Calculated properties

Q: What does r2SCAN give for EuBr$_{2}$·H$_{2}$O (space group Pnma)?
A: The energy of formation is -1.72 eV per atom.